Simulation summary

r2SCAN+rVV10 gives substitutional Al on the Sn site in a freestanding puckered SnS monolayer (remark: such values missed their lab check) a transition level above valence band (+1/0) of 1.19 eV, a transition level below conduction band (+1/0) of 0.68 eV, a transition level relative to the vacuum level (+1/0) of -3.77 eV, a transition level above valence band (0/-1) of 1.45 eV, a transition level below conduction band (0/-1) of 0.42 eV and a transition level relative to the vacuum level (0/-1) of -3.50 eV.
HISS predicts that substitutional Co on the Ti site (Co_Ti) in anatase titanium(IV) oxide in I41/amd, no. 141 (total magnetic moment 3 μB for q = +2 and 2 μB for q = +1, metastable configuration at q = +1) (remark: the same atoms are lower as another defect; the spin is unsure; the carrier changes its orbital on the way; the host also self-traps holes; from an extrapolated curve; such barriers missed their lab check, and real ones can be far lower) has a classical capture barrier from the configuration-coordinate curves (hole capture at charge +1) of 0.04 eV.